Computed values

crystal; space group; system; method; remark; result
BaMg3La2; P4/mmm; neutral O interstitial, 24-atom cell, from the pure elements; MS-PBEl; doubtful: it includes the strain energy of another functional's geometry; E_f -4.81 eV
Ca6Zn5Ga; Cmmm; -; HSE06 hybrid DFT; doubtful: it includes the strain energy of another functional's geometry; formation enthalpy -0.23 eV per atom
Sr2Ir3CuGe4; C222; Al dopant on a Ge site (site 1 of 3), 1 out of 12; AM05; -; electronic DOS in a window of about ±0.4 eV centered on the Fermi energy 0.571 states/eV per atom
CaAl2Se4; Cccm; neutral Al-on-Se antisite (site 2 of 2), 28-atom cell; DSH; -; "theoretical HOMO-LUMO gap 1.704 eV; net spin magnetic moment per cell 1 μ_B; largest local spin magnetic moment μ_spin 0.212 μ_B"
CoPt5Ni6; Immm; (001)-oriented surface, d_slab = 5.6 Å; r2SCAN meta-GGA; -; magnetic moment 0.81 μB per atom
CuB4O7; Cmcm; Al substituting for B (site 2 of 2), 1 in 16; r2SCAN meta-GGA; -; energy of substitution -0.31 eV
LiScPb2O6; R3; In dopant on a Pb site (site 1 of 2), doped with 25% indium; DFT-LDA; -; "net spin magnetic moment per cell 1 μ_B; largest local spin magnetic moment μ_spin 0.208 μ_B"
In5Ga3P3As5; Pmm2; neutral In vacancy (next to 3 As and 1 P), 32-atom supercell; r2SCAN meta-GGA; -; "average nearest-neighbor outward relaxation at the defect site -0.257 Å; max. displacement of host atoms 0.303 Å"
Fe2NiZnN; P4/mmm; neutral antisite Ni on the Zn sublattice, 30-atom supercell; r2SCAN meta-GGA; -; "electronic DOS in a window of about ±0.4 eV centered on the Fermi energy 0.559 states/eV per atom; spin polarisation in the vicinity of the Fermi level -58.12 %; net spin magnetic moment per cell 31.98 μ_B; largest local spin magnetic moment μ_spin 2.555 μ_B"
MgY2; P4/mmm; Zr dopant on an Y site (13-fold site), 1 out of 16; optB88-vdW; -; electronic DOS in a window of about ±0.4 eV centered on the Fermi energy 1.294 states/eV per atom
Nb2NiGe2; C2/m; (100) surface, 4.3 Å film; r2SCAN meta-GGA; -; E_vac − EF 4.31 eV
NbMoS2Se2; Cm; nanosheet, 2-layer slab; r2SCAN+D3(BJ); -; electronic DOS in a window of about ±0.2 eV centered on the Fermi energy 0.503 states/eV per atom
CaHgO2; P63/mmc; (11-20)-oriented surface, d_slab = 8.9 Å; HSE06 hybrid DFT; -; E_vac − E_CBM 1.87 eV
V4AuAsN2; P-6m2; (11-20)-oriented surface, d_slab = 6.0 Å; WC; -; E_vac − EF 4.10 eV
BaGa; I4/mmm; (100)-oriented surface, d_slab = 3.7 Å; HSE06 hybrid DFT; doubtful: it includes the strain energy of another functional's geometry; surface formation energy 0.65 J m⁻²
GeBi4Se7; P-3m1; Te dopant on a Se site (site 1 of 4), 1 out of 21; PET-OMat-S (machine-learned potential); doubtful: it includes the strain energy of another functional's geometry; energy of substitution 0.51 eV
InAuCuBi; P3m1; neutral antisite In on the Bi sublattice, 36-atom supercell; r2SCAN meta-GGA; -; electronic DOS in a window of about ±0.4 eV centered on the Fermi energy 0.351 states/eV per atom
HfPd6Al; P4/mmm; -; BEEF-vdW; -; electronic DOS in a window of about ±0.4 eV centered on the Fermi energy 0.429 states/eV per atom
Sr2Ca2SnPb3Te8; C2/m; -; PET-OMAD-S (machine-learned potential); -; "S-wave velocity of the polycrystalline material 1.869 km s⁻¹; Debye temperature from elastic wave velocities 191.7 K"
Ni3AuBi8; R-3; -; HSE06 hybrid DFT; doubtful: it includes the strain energy of another functional's geometry; formation enthalpy -0.02 eV per atom
ordered RuGe0.5Si0.5; Fm-3m; (110)-oriented surface, d_slab = 6.3 Å; GGA-PBEsol; -; E_vac − EF 4.88 eV
RbBe4As3; P4/mmm; neutral antisite Be on the As sublattice (8-fold site), 64-atom supercell, elemental reference states; r2SCAN+D3(BJ)-ATM; doubtful; E_f 2.59 eV
rock-salt ScAs; Fm-3m; (001)-oriented surface, d_slab = 8.1 Å; SOGGA; -; electronic DOS in a window of about ±0.2 eV centered on the Fermi energy 0.151 states/eV per atom
BaAg2BSe4; I-42m; (100) surface, 10.2 Å film; HISS; doubtful: it includes the strain energy of another functional's geometry; surface formation energy 0.40 J m⁻²
Fe3PbGe2; P6/mmm; -; GGA-PBEsol; doubtful: the cell and its end members may not have kept one structure; alloy formation enthalpy from the P6/mmm parent compounds FeGe and FePb 9.962 meV atom⁻¹
L12 Pt3Sn; Pm-3m; Sb substituting for Sn, 1 in 8; rev-vdW-DF2; -; energy of substitution 0.90 eV
Hf2TiAl3; P63/mmc; (10-10) surface, 9.2 Å film; GGA-PBEsol; -; theoretical band-gap energy 0.00 eV
Ta3TiV6Cu2; R3m; -; HSE06 hybrid DFT; -; "electronic DOS in a window of about ±0.4 eV centered on the Fermi energy 0.827 states/eV per atom; alloy formation enthalpy from the R-3m parent compounds Ti2V3Cu and Ta2V3Cu 3.798 meV atom⁻¹"
HfV6Sn6; P6/mmm; (10-11)-oriented surface, d_slab = 8.3 Å; GGA-PBEsol; -; electronic DOS in a window of about ±0.2 eV centered on the Fermi energy 0.749 states/eV per atom
Sc2NO; C2/c; -; SevenNet-l3i5 (machine-learned potential); -; incompressibility 185 GPa
Ta5Al3C; P-31m; Zn dopant on an Al site, 1 out of 18; HSE06 hybrid DFT; -; electronic DOS in a window of about ±0.4 eV centered on the Fermi energy 0.295 states/eV per atom
PtPd9Bi2; P4/mmm; neutral Bi interstitial, 24-atom cell, from the pure elements; r2SCAN+SOC; doubtful: it includes the strain energy of another functional's geometry; E_f 3.19 eV